Computed values

With band alignment in G0W0 (on r²SCAN's bands), we obtain for the (0001) surface of NaPrTe2 [R-3m] (remark: about 1.4 eV more on a face of like energy; 4f levels left out) a quasiparticle ionisation energy (IE) from G_0W_0 of 4.43 eV and a one-shot GW electron affinity at the most stable facet of 2.08 eV.
Calculations on the (001) surface of GaCsSi3P4 [#11] with band alignment in G0W0 (on r²SCAN's bands) yield a quasiparticle ionisation energy (IE) from G_0W_0 of 2.31 eV and a one-shot GW electron affinity at the most stable facet of -0.11 eV.
With band alignment in G0W0 (on r²SCAN's bands), we obtain for the (001) surface of Cd4S4HCl [#11] a quasiparticle ionisation energy (IE) from G_0W_0 of 7.25 eV and a one-shot GW electron affinity at the most stable facet of 4.30 eV.
With band alignment in G0W0 (on r²SCAN's bands), we obtain for the (010) surface of Zn3TeS2 [#9] a quasiparticle ionisation energy (IE) from G_0W_0 of 6.71 eV and a one-shot GW electron affinity at the most stable facet of 3.76 eV.
Calculations on the (101) surface of SnGeO2F4 [P-1] with band alignment in G0W0 (on r²SCAN's bands) yield a quasiparticle ionisation energy (IE) from G_0W_0 of 11.44 eV and a one-shot GW electron affinity at the most stable facet of 6.21 eV.
With band alignment in G0W0 (on r²SCAN's bands), we obtain for the (112) surface of GaAsO4 [Cmcm] a quasiparticle ionisation energy (IE) from G_0W_0 of 9.63 eV and a one-shot GW electron affinity at the most stable facet of 4.68 eV.
With band alignment in G0W0 (on r²SCAN's bands), we obtain for the (001) surface of SbO2(NO3) [P21/c] a quasiparticle ionisation energy (IE) from G_0W_0 of 10.36 eV and a one-shot GW electron affinity at the most stable facet of 5.56 eV.
With band alignment in G0W0 (on r²SCAN's bands), we obtain for the (001) surface of MoWZrO8 [#4] a quasiparticle ionisation energy (IE) from G_0W_0 of 9.86 eV and a one-shot GW electron affinity at the most stable facet of 6.68 eV.
With band alignment in G0W0 (on r²SCAN's bands), we obtain for the (001) surface of AlScBi2Sr4O12 [#2] (against: water) (remark: from the mean of two faces 2.0 eV apart) a quasiparticle ionisation energy (IE) from G_0W_0 of 6.44 eV, a G0W0 electron affinity of 2.84 eV, a CBM energy above the H⁺/H₂ redox level at pH 7 (G₀W₀) of 1.18 eV, a hole driving force for water oxidation (G0W0, pH 7) of 1.18 eV and a limiting driving force for water splitting at pH 7 on the most stable surface (G0W0) of 1.18 eV.
With band alignment in G0W0 (on r²SCAN's bands), we obtain for the (001) surface of ZnBa2As2S6 [#4] (against: CdTe) a quasiparticle ionisation energy (IE) from G_0W_0 of 7.05 eV, a G0W0 electron affinity of 3.78 eV, a ΔEc relative to CdTe (G0W0, most stable surface) of 0.71 eV, a G0W0 hole injection barrier from CdTe at the lowest-energy surface of 0.77 eV and a G0W0 limiting barrier height from CdTe of 0.71 eV.
Calculations on the (0001) surface of WSeS [P-3m1] with band alignment in G0W0 (on r²SCAN's bands) (remark: about 0.7 eV more on a face of like energy) yield a quasiparticle ionisation energy (IE) from G_0W_0 of 4.68 eV and a G0W0 electron affinity of 3.69 eV.